DFT results

GeVO4 (Cmmm, no. 65) by PBEsol+U -> high-frequency relative permittivity 6.81, ε_ion 36.4, index of refraction 2.61, n_max − n_min 0.343, reflectance in the transparent region below the gap 0.199, αe 9.06 Å³ per formula unit
AuSbF6 (Fm-3m) by r2SCAN (remark: has imaginary modes) -> high-frequency relative permittivity 2.47, index of refraction 1.57, n_max − n_min 0.000, reflectance in the transparent region below the gap 0.049, αe 13.1 Å³ per formula unit, largest ωLO among the polar modes 645 cm-1
zinc hexathiohypodiphosphate (Zn2P2S6) (C2/m, no. 12) by r²SCAN and r²SCAN+rVV10 -> high-frequency relative permittivity 6.04, ε_ion 7.38, index of refraction 2.46, n_max − n_min 0.557, reflectance in the transparent region below the gap 0.178, αe 29.6 Å³ per formula unit
Ag2WS4 (P-42m) by HSE06 -> high-frequency relative permittivity 4.67, index of refraction 2.16, n_max − n_min 0.205, reflectance in the transparent region below the gap 0.135, αe 23.8 Å³ per formula unit